DFT results

1. cubic MoAl (Fd-3m, #227): DFT (PBEsol) volume per atom 14.7 Å^3/atom
2. trigonal CoRu5Ni6Cu3 (P31m, #157): DFT (PBEsol) volume per atom 11.7 Å^3/atom